compound  symmetry  system  functional  remark  result
Cl/Si(100)-(2×1) (1 ML, one Cl per dimer atom)  -  C atom (in C4H8O; bonded to 2 H and 2 C; one of 2 alike) of reacted butanal (inserted into a surface Si-Si bond), coverage 0.85 per nm²  PBEsol ΔSCF on r2SCAN+rVV10 geometries  other products may be lower  core-level C 1s binding energy (from the vacuum level of the adsorbate-free surface, calibrated to one measured line) 289.75 eV
an O vacancy with added S near the interface of amorphous SiO2 on amorphous InGaZnO4 (model 2)  -  5.7 Å into the amorphous SiO2 from interface 1  hybrid DFT (HSE06)  one site in one model; not checked against measurements  passivation reaction energy (negative if exothermic) exchanging atoms with orthorhombic S8 (Fermi level at mid-gap of amorphous InGaZnO4) -0.02 eV; passivation reaction energy (negative if exothermic) from H2S, releasing H2 (Fermi level at mid-gap of amorphous InGaZnO4) 0.41 eV
gaseous ZrCl(OH)  -  name: chloro(hydroxo)zirconium  ωB97M-V//ωB97X-D3(BJ)  not checked against measurements; a ground state's spin is unsure; not a one-electron transition, so may not be a spectrum's first strong band  vertical ionization energy 6.86 eV
Ir  Fm3̄m, #225  (7 1̄ 1) face, unreconstructed, vicinal to (100)  RPBE on rescaled PBEsol geometries  not checked against measurements  work function 5.25 eV
Ru  -  migration of the C interstitial, path: the lowest for long-range travel along one line  RPBE  -  migration barrier 1.40 eV
AlHCl₂(ads) on Al₃Sc(111) with Al/Sc termination  -  -  rev-vdW-DF2  -  zero-point energy change on adsorption 0.03 eV; net Bader charge on the adsorbate -0.64 e; work function change on adsorption (one adsorbate per 1.16 nm²) 0.67 eV; highest harmonic wavenumber of the adsorbate 1501 cm-1
monoclinic P21/c HfO₂ (001) film sandwiched between short-circuited Mo(110) electrodes  -  8 cation planes thick, clamped to the polar phase's lattice, twofold axis a along the polar phase's long axis, bcc Mo strained to fit the film, abrupt single-domain model, planes counted from an interface, mean of both sides  r2SCAN+rVV10  not checked against measurements  density of states at the Fermi level in cation plane 1 0.10 per eV per cation; density of states at the Fermi level in cation plane 2 0.0042 per eV per cation; density of states at the Fermi level in cation plane 3 0.00028 per eV per cation; density of states at the Fermi level in cation plane 4 1.9e-05 per eV per cation
gas-phase reaction GeMe3(hmds) → GeMe3 + hmds  -  hmds: bis(trimethylsilyl)amido  a collision-limit estimate on ωB97M-V//PBE0-D3(BJ)  not checked against measurements  log10 of an upper bound on the high-pressure rate constant in s⁻¹ (200 °C) -20.6; log10 of an upper bound on the high-pressure rate constant in s⁻¹ (300 °C) -13.3; log10 of an upper bound on the high-pressure rate constant in s⁻¹ (400 °C) -8.2
fluorinated α-Al2O3(0001), with 10.2 F per nm²  -  reaction Al(OCH3)2* + F* + CH3OH(g) → Al(OCH3)3* + HF(g) at a top Al atom (originally bonded to 3 F and 3 O), in a rebuilt form of the surface, 1.37 nm² cell  HSE06-D3(BJ)//r2SCAN+rVV10  not checked against measurements; the starting site has a lower form; the surface has many rebuilt forms, and lower ones may exist  reaction energy of the ligand's uptake 0.03 eV
HNEt2 adsorbed on bare W(110)  -  coverage 0.88 per nm², intact  r2SCAN+rVV10  this method missed its lab check  adsorption energy (negative if bound) -1.60 eV
As DB [one Al, one Ga, one In back-bonded] near the Al₂O₃/As-terminated In₀.₅Ga₀.₅As(001) interface  -  1.1 Å into the In0.5Ga0.5As from interface 1, the upper As-terminated (001) face of In0.5Ga0.5As against Al2O3, total charge 0, reaction: As• + H2 → As-H + H  HSE06 + transition-state theory with a kT/h prefactor  one path at one site in one model; the released atom ends up bonded, not free; more than one step, with one saddle converged; not checked against measurements  log10 of the zero-point-corrected forward rate per second (at 125 °C) 4.6; log10 of the zero-point-corrected forward rate per second (at 400 °C) 8.2; log10 of the zero-point-corrected reverse rate per second (at 125 °C) 0.8; log10 of the zero-point-corrected reverse rate per second (at 400 °C) 6.0
aqueous reaction Si(NHSiH₃)₂(OH)-NHSiH₃ + OH⁻ (Si–N scission, SiN_x cluster model)  -  3 further explicit waters, etchant at 1 mol/L, associative path  LC-ωPBE-D3(BJ)/SMD//B3LYP-D4  this method missed its lab check; in ωB97M-V/SMD it lies below a neighboring minimum, so is no barrier from that side  Gibbs energy of the third transition state relative to the separated reactants (Si-N breaks, 25 °C) 54.2 kJ/mol